DFT results

| compound | symmetry | theory | remark | result |
|---|---|---|---|---|
| cubic MoCl<sub>3</sub> | No. 221 | GGA-PBEsol | doubtful: two programs disagree under PBEsol | reflectance (589 nm) 34.53 %; real refractive index (589 nm) 0.321; 589 nm extinction coefficient 0.465; 193 nm extinction coefficient 0.911 |
| Ta3Ni5 | Cmmm | GGA-PBEsol | - | reflectance (589 nm) 59.94 %; real refractive index (589 nm) 3.752; 589 nm extinction coefficient 3.858; real refractive index (193 nm) 1.246; 193 nm extinction coefficient 2.642 |